| Compound | Symmetry | System | Theory | Remark | Result |
|---|---|---|---|---|---|
| MgPtAs | F$\bar{4}$3m, No. 216 | (1 1 0) surface, 12.8 Å thin film | r²SCAN+SOC | - | N(E) within ~0.2 eV of E$_F$ 0.416 states/eV per atom |
| MoPd$_2$ | Cmcm, No. 63 | (0 0 1) surface, 11.1 Å thin film | r²SCAN | - | mean nearest-neighbor separation 2.628 Å; slab thickness d between the centres of the outermost atoms 9.025 Å; smallest interatomic separation 2.436 Å |
| ScMn$_4$Al$_8$ | I4/mmm, No. 139 | neutral antisite aluminum on the manganese sublattice, relative to the pure elements, supercell of 26 atoms | rSCAN | doubtful: it includes the strain energy of another functional's geometry | defect formation energy 0.03 eV |
| Cs$_2$CrF$_6$ | Fm$\bar{3}$m, No. 225 | (1 1 0) surface, 6.3 Å thin film | BLYP | - | electron affinity χ 5.22 eV |
| Lu$_2$O$_2$Se | P$\bar{3}$m1, No. 164 | (11$\bar{2}$0) surface, 5.6 Å thin film | PBEsol+D3 | - | electron affinity χ 2.46 eV |
| Ti$_6$In$_2$N | Fm$\bar{3}$m, No. 225 | - | PBEsol | - | mean atomic volume 15.7 Å³ per atom |
| TaPtSe2Te2 | P-3m1 | neutral Se vacancy, 24-atom cell, from the pure elements | optB88-vdW | doubtful: it includes the strain energy of another functional's geometry | defect formation energy 1.75 eV |
| La$_2$Ni$_3$Si$_2$ | - | thin film exposing the (001) face, ca. 12 Å thick, in the ordered crystal's own setting | EV93 | - | N(E) within ~0.2 eV of E$_F$ 0.699 states/eV per atom |